Within rigid-ion Morse (force field), Zn2SiO4 in Fd-3m is found to have an energy relative to the Pbam structure of -197.6 meV/atom.

PbZrO3 in Pnma, no. 62 was studied in LDA (remark: doubtful: it includes the strain energy of another functional's geometry), where its energy relative to the Pbam structure equals 8.43 meV/atom.

Cd2SnO4 in Fd-3m, no. 227 was studied in LDA (remark: doubtful: it includes the strain energy of another functional's geometry), where its energy relative to the Pbam structure equals 128.5 meV/atom.